{"formula": "film of fcc Pd(110) on monoclinic BiO₂(100)", "xc": "r²SCAN+rVV10", "remark": "this method failed a lab check: work of separation", "work of interfacial separation [J m-2]": 1.17}
{"formula": "Ti4GaC3", "sg": "P63/mmc", "xc": "r2SCAN", "r2SCAN work of adhesion to Ru(0001) [J m-2]": 4.89, "Wad/W_coh with Ru(0001) (r2SCAN)": 0.869}
{"formula": "amorphous La₀.₈Al₀.₂O₁.₅ gate dielectric on 4H-SiC", "xc": "dielectric-dependent PBE0", "remark": "a learned potential made the glass", "calculated forbidden gap width of the dielectric [eV]": 5.49}
{"formula": "Ba₂TaO₄", "sg": "I4/mmm", "xc": "r2SCAN", "epitaxial strain on SrTiO₃(001) at the optimal symmetry-conserving lattice match [%]": 4.5, "smallest commensurate supercell area on SrTiO₃(001) with strain ≤ 2% [Å²]": 137, "lattice mismatch strain with SrTiO₃(001) for the best simple match that retains symmetry [%]": 4.46, "misfit strain for the best simple lattice match to SrTiO₃(001) [%]": 4.5}
{"formula": "film of half-Heusler YPtSb(110) on cubic CdF₂(110)", "xc": "r²SCAN+rVV10", "work of interfacial separation [J m-2]": 1.62, "shortest distance across the interface [Å]": 2.22, "interfacial dipole energy [eV]": -0.0691}
{"formula": "Ta₃Bi on top of amorphous Al₂O₃", "xc": "r2SCAN", "remark": "a learned potential made the glass; this method failed a lab check: effective work function on HfO₂", "effective workfunction Φ_eff [eV]": 4.38}
{"formula": "Hf₅Si₃/Si(111)", "xc": "r2SCAN", "interfacial energy γ [J m-2]": 1.06}
{"formula": "bilayer YGaI", "xc": "r²SCAN+rVV10", "remark": "this method failed a lab check: normal stiffness", "perpendicular interlayer spring constant per unit area (k⊥) [GPa/nm]": 35.4}
{"formula": "monoclinic Cu₂SiS₃(010)/cubic LiI(110) stack, fit 2", "xc": "r²SCAN+rVV10 with HSE06 band edges", "valence band lineup (film measured from the substrate) [eV]": 0.866, "conduction band lineup (film measured from the substrate) [eV]": -1.59}
{"formula": "BaTaO₃ (110) surface", "sg": "Pm3̄m", "xc": "r2SCAN", "surface energy per unit area [J m-2]": 1.4}
{"formula": "film of hexagonal Be(0001) on cubic BaZrO₃(100), fit 4", "xc": "r²SCAN+rVV10", "shortest distance across the interface [Å]": 1.54, "interfacial dipole energy [eV]": 1.27}
{"formula": "film of In(101) on tetragonal zirconia-structured HfO₂(101)", "xc": "r²SCAN+rVV10 with HSE06 band edges", "Schottky barrier height for electrons [eV]": 1.81}
{"formula": "film of orthorhombic ZrSi(001) on hexagonal WC(112̄0)", "xc": "r²SCAN+rVV10", "work of interfacial separation [J m-2]": 4.34, "shortest distance across the interface [Å]": 2.18, "V_CPD [eV]": -1.15}
{"formula": "film of orthorhombic CrB(010) on hexagonal WC(101̄0)", "xc": "r²SCAN+rVV10", "work of interfacial separation [J m-2]": 6.73, "shortest distance across the interface [Å]": 2.09, "V_CPD [eV]": -1.18}
{"formula": "P-3m1 Nd2O3(0001) on Pm-3m SrTiO3(100)", "xc": "r²SCAN+rVV10 with HSE06 band edges", "remark": "4f levels left out", "valence band lineup (film measured from the substrate) [eV]": 0.0193, "conduction band lineup (film measured from the substrate) [eV]": 1.96}
{"formula": "Pb/AlSb(001)", "xc": "r2SCAN", "interfacial energy γ [J m-2]": 0.454}
{"formula": "film of hexagonal WB₂(0001) on rhombohedral AlF₃(011̄2)", "xc": "r²SCAN+rVV10", "shortest distance across the interface [Å]": 2.25, "interfacial dipole energy [eV]": -0.443}
{"formula": "ferroelectric orthorhombic ZrO₂(100)/trigonal Ge₂Sb₂Te₅(0001) stack", "xc": "r²SCAN+rVV10 with HSE06 band edges", "valence band lineup (film measured from the substrate) [eV]": -3.12, "conduction band lineup (film measured from the substrate) [eV]": 2.04}
{"formula": "film of orthorhombic KNbO₃(100) on cubic InP(100), fit 2", "xc": "r²SCAN+rVV10", "shortest distance across the interface [Å]": 2.06, "interfacial dipole energy [eV]": -1.94}
{"formula": "film of SiC(110) (F4̄3m) on perovskite CaSnO₃(100)", "xc": "r²SCAN+rVV10", "work of interfacial separation [J m-2]": 3.54, "shortest distance across the interface [Å]": 1.64, "interfacial dipole energy [eV]": 1.38}
{"formula": "film of MAX-phase Ti₂AlN(0001) on fcc Cu(111), fit 3", "xc": "r²SCAN+rVV10", "work of interfacial separation [J m-2]": 4.31, "shortest distance across the interface [Å]": 2.42, "V_CPD [eV]": -0.0233}
{"formula": "HfTi₄N₄", "sg": "I4/m", "xc": "r2SCAN", "calculated electronic band gap [eV]": 0.0}
{"formula": "film of Pd(001) on Ta₂O₅(100)", "xc": "r²SCAN+rVV10", "film–substrate separation [Å]": 1.89}
{"formula": "P-3m1 Ti2O(01-11) on P63/m Ba4Ta2O9(0001)", "xc": "r²SCAN+rVV10", "shortest distance across the interface [Å]": 2.06}